Simulation summary

We ran LAK ΔSCF on r2SCAN geometries on a Ga atom (neighbours O at 1.90, 1.93, 1.94 and 2.06 Å; H at 1.57 Å; nearest metal Ga at 3.04 Å; 1.57 Å from the defect) at an O vacancy holding one H (charge -1; as H on metal; the missing O was bonded to 1 In and 2 Ga; nearest metals In at 1.5 Å, Ga at 2.1 Å, Ga at 2.1 Å, In at 3.2 Å and Ga at 3.4 Å) in amorphous ternary oxide containing indium and gallium in a mole ratio of 2 to 1 (remark: not checked against measurements; a learned potential made the glass; the structure isn't a minimum in HSE06; it may ionize in a larger cell; metals trap two of the electrons, and in HSE06 such forms are almost never as stable as charge +1; without the cell's charged background, about 0.2 eV higher per unit of positive charge) and found that its core-level Ga 2p binding-energy shift (relative to its element's mean in the defect-free film) is -0.40 eV.
When a Ga atom (neighbours O at 1.85, 1.88 and 1.92 Å; H at 1.59 Å; nearest metal Ga at 3.16 Å; 1.59 Å from the defect) at an O vacancy holding one H (charge +1; as H on metal; the missing O was bonded to 2 Ga and 1 Zn; nearest metals Ga at 1.6 Å, Zn at 2.4 Å, Ga at 2.4 Å, Ga at 3.1 Å and Ga at 3.1 Å) in amorphous ternary oxide containing gallium and zinc in a mole ratio of 2 to 1 is calculated with LAK ΔSCF on r2SCAN geometries (remark: not checked against measurements; a learned potential made the glass; without the cell's charged background, about 0.2 eV higher per unit of positive charge), the core-level Ga 2p binding-energy shift (relative to its element's mean in the defect-free film) is 0.60 eV.
We ran PBEsol ΔSCF on r2SCAN geometries on Cu(Ga) in 3C-gallium phosphide (charge -2, atom: Ga with 4 P at 2.32 to 2.38 Å, 3.8 Å from the defect) (remark: such values missed their lab check, which had only other elements; one k-point can split like atoms by about 0.3 eV) and found that its core-level Ga 2p binding-energy shift (relative to the perfect crystal) is -0.66 eV.
When a Ga atom (bonded to 3 N at 1.93 to 1.94 Å; 2.0 Å from the defect's centre; 1.6 Å into the Al0.25Ga0.75N from the interface at the Ga face (0001) of GaN) at an N vacancy (charge +1; 1.0 Å into the Al0.25Ga0.75N from the interface at the Ga face (0001) of GaN) in a stack of pseudomorphic Al0.25Ga0.75N on GaN(0001) is calculated with PBEsol ΔSCF on HSE06 geometries (remark: atoms' shifts narrowly missed their lab check; one small model of the interface; the alloy is an ordered stand-in), the core-level Ga 2p binding-energy shift (relative to the same atom without the defect) is 0.53 eV, the initial-state part of the Ga 2p shift (relative to the same atom without the defect) is 0.92 eV and the final-state (screening) part of the Ga 2p shift (relative to the same atom without the defect) is -0.39 eV.
When a Ga atom (bonded to 4 O at 1.85 to 1.87 Å; 3.8 Å from the defect's centre; 3.6 Å into the amorphous In3GaZn2O8 from the interface) at an O vacancy with added 2 H (charge +2; 1.3 Å into the amorphous In3GaZn2O8 from the interface) in a stack of amorphous In₃GaZn₂O₈ with an amorphous HfO₂ overlayer is calculated with HSE06 ΔSCF (remark: atoms' shifts narrowly missed their lab check; one small model of the interface), the core-level Ga 2p binding-energy shift (relative to the same atom without the defect) is 0.67 eV.
We ran LAK ΔSCF on r2SCAN geometries on a Ga atom (with a share of the trapped electrons; neighbours O at 1.88, 2.01, 2.02 and 2.04 Å; nearest metal Ga at 2.64 Å; 1.94 Å from the defect) at an O vacancy with one H 2.1 Å away (charge -1; as H on metal; the missing O was bonded to 2 Ga and 1 Zn; the metals nearest to the vacant site are Ga at 1.6 Å, Zn at 1.9 Å, Ga at 1.9 Å, Ga at 2.7 Å and Zn at 3.4 Å) in amorphous In-Ga-Zn oxide (In:Ga:Zn = 2:1:1) (remark: not checked against measurements; a learned potential made the glass; it may ionize in a larger cell; metals trap two of the electrons, and in HSE06 such forms are almost never as stable as charge +1; without the cell's charged background, about 0.2 eV higher per unit of positive charge) and found that its core-level Ga 2p binding-energy shift (relative to its element's mean in the defect-free film) is -0.26 eV.
When a Ga atom (neighbours O at 1.82, 1.82, 1.88 and 1.91 Å; nearest metal Ga at 2.83 Å; 2.61 Å from the defect) at interstitial H (charge +1; as a hydroxyl; nearest metals Zn at 2.4 Å, Ga at 2.6 Å, In at 2.7 Å, Ga at 2.9 Å and Ga at 3.3 Å) in amorphous oxide with a metal composition of In:Ga:Zn = 1:4:1 is calculated with HSE06 ΔSCF on r2SCAN geometries (remark: not checked against measurements; a learned potential made the glass; without the cell's charged background, about 0.2 eV higher per unit of positive charge), the core-level Ga 2p binding-energy shift (relative to its element's mean in the defect-free film) is 0.36 eV.
When a Ga atom (with a share of the trapped electrons; neighbours O at 1.89, 1.90 and 1.91 Å; nearest metal Ga at 2.43 Å; 1.56 Å from the defect) at an O vacancy (charge 0; the missing O was bonded to 3 Ga; nearest metals Ga at 1.4 Å, Ga at 1.6 Å, Ga at 2.3 Å, Ga at 3.1 Å and Ga at 3.6 Å) in Ga₂O₃ in the amorphous state is calculated with HSE06 ΔSCF on r2SCAN geometries (remark: not checked against measurements; a learned potential made the glass), the core-level Ga 2p binding-energy shift (relative to its element's mean in the defect-free film) is -0.39 eV.
We ran r2SCAN ΔSCF on a random atom in amorphous oxide with a metal composition of In:Ga:Zn = 2:1:2 (non-defective) (remark: not checked against measurements; a learned potential made the glass) and found that its core-level Ga 2p binding-energy shift (relative to its element's mean in the defect-free film, mean over 14 sites) is -0.05 eV, its core-level Ga 2p binding-energy shift (relative to its element's mean in the defect-free film, lowest of 14 sites) is -0.39 eV, its core-level Ga 2p binding-energy shift (relative to its element's mean in the defect-free film, highest of 14 sites) is 0.28 eV, its scatter (1σ) of the core-level Ga 2p binding-energy shift (over 14 sites) is 0.18 eV, its core-level Ga 2p binding-energy shift (relative to its element's mean in the defect-free film, mean over the 10 sites where it's bonded to 4 O) is -0.01 eV and its core-level Ga 2p binding-energy shift (relative to its element's mean in the defect-free film, mean over the 4 sites where it's bonded to 5 O) is -0.14 eV.
When a metal with a share of the trapped electrons at an O vacancy (charge 0) in amorphous oxide with a metal composition of In:Ga:Zn = 3:1:1 is calculated with LAK ΔSCF on r2SCAN geometries (remark: not checked against measurements; a learned potential made the glass; some sites may ionize in a larger cell; some sites include a lasting rearrangement of the glass), the core-level Ga 2p binding-energy shift (relative to its element's mean in the defect-free film, mean over 11 sites where that is Ga) is -0.27 eV, the core-level Ga 2p binding-energy shift (relative to its element's mean in the defect-free film, lowest of 11 sites where that is Ga) is -0.69 eV, the core-level Ga 2p binding-energy shift (relative to its element's mean in the defect-free film, highest of 11 sites where that is Ga) is 0.42 eV, the scatter (1σ) of the core-level Ga 2p binding-energy shift (over 11 sites where that is Ga) is 0.35 eV, the core-level Ga 2p binding-energy shift (relative to its element's mean in the defect-free film, mean over the 7 sites where it's bonded to 3 O) is -0.43 eV and the core-level Ga 2p binding-energy shift (relative to its element's mean in the defect-free film, mean over the 4 sites where it's bonded to 4 O) is -0.01 eV.
When a metal with a share of the trapped electrons at an O vacancy (charge 0) in amorphous ternary oxide containing gallium and zinc in a mole ratio of 5 to 1 is calculated with r2SCAN ΔSCF (remark: not checked against measurements; a learned potential made the glass; some sites include a lasting rearrangement of the glass), the core-level Ga 2p binding-energy shift (relative to its element's mean in the defect-free film, mean over 60 sites where that is Ga) is -0.38 eV, the core-level Ga 2p binding-energy shift (relative to its element's mean in the defect-free film, lowest of 60 sites where that is Ga) is -1.03 eV, the core-level Ga 2p binding-energy shift (relative to its element's mean in the defect-free film, highest of 60 sites where that is Ga) is 0.30 eV, the scatter (1σ) of the core-level Ga 2p binding-energy shift (over 60 sites where that is Ga) is 0.27 eV, the core-level Ga 2p binding-energy shift (relative to its element's mean in the defect-free film, mean over the 50 sites where it's bonded to 3 O) is -0.39 eV and the core-level Ga 2p binding-energy shift (relative to its element's mean in the defect-free film, mean over the 10 sites where it's bonded to 4 O) is -0.33 eV.
When the (Vac(N) + Cd(Ga)) complex in wurtzite gallium nitride (charge 0, atom: Ga with 3 N at 1.93 to 1.94 Å, 2.0 Å from the defect) is calculated with r2SCAN ΔSCF (remark: such values missed their lab check, which had only other elements), the core-level Ga 2p binding-energy shift (relative to the perfect crystal) is 0.31 eV, the initial-state part of the Ga 2p shift (relative to the perfect crystal) is 0.67 eV and the final-state (screening) part of the Ga 2p shift (relative to the perfect crystal) is -0.36 eV.
We ran r2SCAN ΔSCF on the nearest metal to an H on metal at an O vacancy holding one H (charge -1; with two electrons trapped on metals) in amorphous oxide with a metal composition of In:Ga:Zn = 4:1:1 (remark: not checked against measurements; a learned potential made the glass; without the cell's charged background, about 0.2 eV higher per unit of positive charge; most sites may ionize in a larger cell; some sites aren't minima in HSE06; most sites are probably less stable than at charge +1) and found that its core-level Ga 2p binding-energy shift (relative to its element's mean in the defect-free film, mean over 4 sites where that is Ga) is -0.11 eV, its core-level Ga 2p binding-energy shift (relative to its element's mean in the defect-free film, lowest of 4 sites where that is Ga) is -0.25 eV and its core-level Ga 2p binding-energy shift (relative to its element's mean in the defect-free film, highest of 4 sites where that is Ga) is -0.05 eV.
When a Ga atom (neighbours O at 1.84, 1.89, 1.92 and 2.01 Å; H at 1.71 Å; nearest metal Ga at 2.90 Å; 1.71 Å from the defect) at interstitial H (charge -1; as H on metal; nearest metals Ga at 1.7 Å, Ga at 2.0 Å, In at 3.1 Å, In at 3.1 Å and In at 3.3 Å) in amorphous ternary oxide containing indium and gallium in a mole ratio of 1 to 1 is calculated with r2SCAN ΔSCF (remark: not checked against measurements; a learned potential made the glass; usually not the lowest form at this charge; without the cell's charged background, about 0.2 eV higher per unit of positive charge), the core-level Ga 2p binding-energy shift (relative to its element's mean in the defect-free film) is -0.29 eV.
When a Ga atom (neighbours O at 1.82, 1.85 and 1.89 Å; H at 1.55 Å; nearest metal Zn at 2.97 Å; 1.55 Å from the defect) at an O vacancy holding two H (charge 0; as two H on metals; the missing O was bonded to 2 Ga and 1 Zn; nearest metals Zn at 1.7 Å, Ga at 2.3 Å, Ga at 2.3 Å, Zn at 3.4 Å and Ga at 3.4 Å) in amorphous Ga-Zn oxide (Ga:Zn = 1:2) is calculated with HSE06 ΔSCF on r2SCAN geometries (remark: not checked against measurements; a learned potential made the glass), the core-level Ga 2p binding-energy shift (relative to its element's mean in the defect-free film) is 0.07 eV.
We ran r2SCAN ΔSCF on a Ga atom (neighbours O at 1.83, 1.83, 1.87 and 1.90 Å; nearest metal Ga at 3.10 Å) in amorphous oxide with a metal composition of In:Ga:Zn = 1:2:1 (pristine, quenched model 5) (remark: not checked against measurements; a learned potential made the glass) and found that its core-level Ga 2p binding-energy shift (relative to its element's mean in the defect-free film) is 0.21 eV.
When a Ga atom (neighbours O at 1.80, 1.83 and 1.85 Å; H at 1.70 Å; nearest metal Ga at 3.03 Å; 1.7 Å from the defect) at an O vacancy holding one H (charge +1; as H on metal; the missing O was bonded to 1 In and 3 Ga; nearest metals Ga at 1.9 Å, Ga at 1.9 Å, Ga at 2.4 Å, In at 2.7 Å and Ga at 3.2 Å) in amorphous ternary oxide containing indium and gallium in a mole ratio of 1 to 2 is calculated with LAK ΔSCF on r2SCAN geometries (remark: not checked against measurements; a learned potential made the glass; without the cell's charged background, about 0.2 eV higher per unit of positive charge), the core-level Ga 2p binding-energy shift (relative to its element's mean in the defect-free film) is -0.04 eV.
When a Ga atom (neighbours O at 1.81, 1.82, 1.84 and 1.89 Å; nearest metal Zn at 3.03 Å) in amorphous ternary oxide containing gallium and zinc in a mole ratio of 1 to 1 (pristine, quenched model 8) is calculated with HSE06 ΔSCF on r2SCAN geometries (remark: not checked against measurements; a learned potential made the glass), the core-level Ga 2p binding-energy shift (relative to its element's mean in the defect-free film) is 0.34 eV.
We ran PBEsol ΔSCF on HSE06 geometries on a Ga atom (bonded to 4 N at 1.83 to 1.94 Å; 1.8 Å from the defect's centre; 1.6 Å into the GaN from the interface at the N face (000-1) of GaN) at an N dangling bond (backed by three Ga) (charge -1; 1.0 Å into the GaN from the interface at the N face (000-1) of GaN) in a stack of slab of GaN with SiO₂-covered polar faces (remark: atoms' shifts narrowly missed their lab check; one small model of the interface) and found that its core-level Ga 2p binding-energy shift (relative to the mean line inside the GaN without the defect) is -1.07 eV, its initial-state part of the Ga 2p shift (relative to the mean line inside the GaN without the defect) is -1.13 eV and its final-state (screening) part of the Ga 2p shift (relative to the mean line inside the GaN without the defect) is 0.06 eV.
When a Ga atom (with a share of the trapped electrons; neighbours O at 1.95, 1.95 and 1.98 Å; nearest metal Zn at 2.56 Å; 1.46 Å from the defect) at an O vacancy with one H 2.6 Å away (charge -1; as H on metal; the missing O was bonded to 1 Ga and 3 Zn; the metals nearest to the vacant site are Ga at 1.5 Å, Zn at 1.7 Å, Zn at 1.8 Å, Zn at 3.0 Å and Ga at 3.3 Å) in amorphous oxide with a metal composition of In:Ga:Zn = 1:3:2 is calculated with r2SCAN ΔSCF (remark: not checked against measurements; a learned potential made the glass; metals trap two of the electrons, and in HSE06 such forms are almost never as stable as charge +1; without the cell's charged background, about 0.2 eV higher per unit of positive charge), the core-level Ga 2p binding-energy shift (relative to its element's mean in the defect-free film) is -0.30 eV.
When a Ga atom (with a share of the trapped electrons; neighbours O at 1.85, 1.87 and 1.91 Å; nearest metal In at 2.68 Å; 3.06 Å from the defect) at an O vacancy holding one H (charge -1; as H on metal; the missing O was bonded to 1 In, 2 Ga and 1 Zn; nearest metals Zn at 1.9 Å, Ga at 1.9 Å, In at 2.5 Å, Ga at 2.9 Å and Ga at 3.1 Å) in amorphous InGaZnO4 is calculated with LAK ΔSCF on r2SCAN geometries (remark: not checked against measurements; a learned potential made the glass; it may ionize in a larger cell; metals trap two of the electrons, and in HSE06 such forms are almost never as stable as charge +1; includes a lasting rearrangement of the glass; without the cell's charged background, about 0.2 eV higher per unit of positive charge), the core-level Ga 2p binding-energy shift (relative to its element's mean in the defect-free film) is -0.86 eV.
When a Ga atom (bonded to 4 O at 1.81 to 1.89 Å; 1.8 Å from the defect's centre; 4.4 Å into the amorphous InGaZnO4 from the interface) at a Ga vacancy with added 3 H (charge 0; 3.0 Å into the amorphous InGaZnO4 from the interface) in a stack of amorphous InGaZnO₄ with an amorphous SiO₂ overlayer is calculated with HSE06 ΔSCF (remark: atoms' shifts narrowly missed their lab check; one small model of the interface; includes a wider rearrangement of the stack; an unsure alignment; atoms move off their sites), the core-level Ga 2p binding-energy shift (relative to the same atom without the defect) is 0.39 eV.
When a Ga atom (with a share of the trapped electrons; neighbours O at 1.91, 1.92 and 2.09 Å; nearest metal In at 2.82 Å; 2.26 Å from the defect) at an O vacancy holding one H (charge -1; as H on metal; the missing O was bonded to 1 In, 1 Ga and 1 Zn; nearest metals In at 1.8 Å, Zn at 2.1 Å, Ga at 2.3 Å, In at 3.2 Å and In at 3.3 Å) in amorphous In-Ga-Zn oxide (In:Ga:Zn = 2:3:1) is calculated with HSE06 ΔSCF on r2SCAN geometries (remark: not checked against measurements; a learned potential made the glass; it may ionize in a larger cell; metals trap two of the electrons, and in HSE06 such forms are almost never as stable as charge +1; includes a lasting rearrangement of the glass; without the cell's charged background, about 0.2 eV higher per unit of positive charge), the core-level Ga 2p binding-energy shift (relative to its element's mean in the defect-free film) is -0.50 eV.